Simulation summary

Calculations on Li4HgCl6 (Cm) with r2SCAN+rVV10 yield a volume per atom of 19 A^3/atom. With r2SCAN+rVV10, we obtain for As2 Ba3 Ca3 P4 (P-62m, #189) a volume per atom of 29 A^3/atom. With DFT (r2SCAN), we obtain for Nb2 Ru3 Zr1 (P4/mmm, #123) a magnetic moment at the Zr site of -0.04 Bohr magnetons. With DFT (r2SCAN), we obtain for α-Ba2ZrF8 a distance between the nearest zirconium and fluorine atoms of 2.07 Å and a distance between the nearest barium and fluorine atoms of 2.70 Å. Calculations on F5 Nb2 (Im-3m, #229) with DFT (r2SCAN) yield an elastic constant C11 of 167 GPa, an elastic constant C12 of 28.8 GPa and an elastic constant C44 of 22.6 GPa. Calculations on NaLiYCl5 (C2/c) with r2SCAN+rVV10 yield a calculated band gap of 5.4 eV. Calculations on Ge2 Sb2 Sr5 (Cmce, #64) with r2SCAN+rVV10 yield an E_form of -1.0 eV atom⁻¹. With r2SCAN+U, we obtain for Ca1 Cu1 Fe1 La1 O6 (Pc, #7) a La 5d electron count per atom (filled states) of 1.2, a centroid of the occupied La 5d PDOS (E_F = 0) of -2.98 eV, a La 4f electron count per atom (filled states) of 0.2, a centroid of the occupied La 4f PDOS (E_F = 0) of -1.99 eV, a Cu 3d electron count per atom (filled states) of 9.0 and a centroid of the occupied Cu 3d PDOS (E_F = 0) of -4.16 eV. Calculations on Ce3 In1 Na3 S8 (R-3m, #166) with r2SCAN+rVV10 yield a density of states at the Fermi level of 0.99 per eV per atom. With DFT (r2SCAN), we obtain for ZrCuSiAs-type LaMnAsO (P4/nmm, #129) an avg. spin mag. moment per Mn (own + induced) of 4.6 Bohr magnetons. Calculations on Ag3 La2 Pt1 (Pmm2, #25) with DFT (r2SCAN) yield a reflectance at 450 nm of 42 %, a reflectance at 550 nm of 48 %, a reflectance at 633 nm of 53 % and a reflectance at 650 nm of 55 %. Calculations on C1 N1 Sb1 Zr3 (P-3m1, #164) with DFT (r2SCAN) yield a principal component of the electric field gradient at the carbon site of 0.40 ×10²¹ V/m², a C quadrupolar asymmetry parameter η_Q of 0.00, a principal component of the electric field gradient at the antimony site of -19.4 ×10²¹ V/m², a Sb quadrupolar asymmetry parameter η_Q of 0.00, a magnitude of the Sb quadrupole coupling constant of 255 MHz and a highest nuclear quadrupole resonance frequency of antimony of 76.6 MHz. Calculations on Al4 Ba2 Pd1 Si3 (P-4m2, #115) with DFT (r2SCAN) yield an abs. cross section per particle volume (small sphere in water, 400–700 nm) of 14 μm²/μm³ and an abs. cross section per particle volume (small sphere in water, 700–1350 nm) of 5.5 μm²/μm³. Calculations on MnNi2PtN (P4/mmm) with DFT (r2SCAN) yield an elastic constant C11 of 347 GPa, an elastic constant C12 of 143 GPa, an elastic constant C13 of 135 GPa, an elastic constant C33 of 360 GPa, an elastic constant C44 of 81.4 GPa and an elastic constant C66 of 71.7 GPa. With DFT (r2SCAN), we obtain for 193Ir Mössbauer spectroscopy of Ir1 Os1 P2 Rb1 (I-4m2, #119) an isomeric shift of iridium referred to Ir metal of -0.30 mm/s. With DFT (r2SCAN), we obtain for Au6 Ga1 In1 Sr2 (C2/m, #12) an avg. Im ε_inter for λ from 800 to 2500 nm of 39.